Computed values

* C₄H₁₄Cl₂NO₈Sm in P2₁: r2SCAN+rVV10 ΔH_f -1.13 eV atom⁻¹
* BaRh₄S₈ in C2/m: DFT-r2SCAN ΔH_f -0.90 eV atom⁻¹
* MgNiPd₁₄ in Amm2: DFT-r2SCAN ΔH_f -0.10 eV atom⁻¹
* Ag₂CeCl₈ in C2/c: r2SCAN+rVV10 ΔH_f -1.28 eV atom⁻¹
* C₄H₁₈Cl₄MnN₈O₄ in P2₁/c: r2SCAN+rVV10 ΔH_f -0.71 eV atom⁻¹
* B₂O₆PbPd in R3̄: DFT-r2SCAN ΔH_f -1.70 eV atom⁻¹
* H₂₄Li₂N₈Te₂ in P1̄: r2SCAN+rVV10 ΔH_f -0.45 eV atom⁻¹
* La₅Ru in C2/m: DFT-r2SCAN ΔH_f -0.11 eV atom⁻¹
* Cu₆Hf₂Y in P6/mmm: DFT-r2SCAN ΔH_f -0.12 eV atom⁻¹
* K6GaAs3 in P21/m: r2SCAN+rVV10 ΔH_f -0.58 eV atom⁻¹
* LaRh2Si in Cmcm: DFT-r2SCAN ΔH_f -1.07 eV atom⁻¹
* BiGaO₅Sr in C2/c: DFT-r2SCAN ΔH_f -1.93 eV atom⁻¹
* Pt₄Sc₃Sn₄ in Immm: DFT-r2SCAN ΔH_f -0.79 eV atom⁻¹
* GaMgRu in Pmmm: DFT-r2SCAN ΔH_f -0.25 eV atom⁻¹
* CuMg₄Ni₃ in P4/mmm: DFT-r2SCAN ΔH_f -0.07 eV atom⁻¹
* Os3H2C8O8S2 in C2/c: r2SCAN+rVV10 ΔH_f -0.65 eV atom⁻¹